First-principles data

Compound & Space group & System & Functional & Result \\
\hline
Hf1 Mg1 O5 Ti1 & Cmc2$_{1}$ & - & DFT (r2SCAN) & theoretical smallest direct gap 3.779 eV \\
Cd2 Hg1 Te5 Zn2 & R3m & R3m order with 30% unlike pairs & PET-OMat-S (machine-learned potential) & volume 33.7 Å³/atom \\
Cs2TiI6 & Fm-3m & - & DFT (r2SCAN) & formation energy -1.49 eV/atom \\
Cd1 Pb1 Se2 & P6$_{3}$mc & -3% uniaxial strain along [11-20] & GLLB-SC & mean electron effective mass 0.30 m_e \\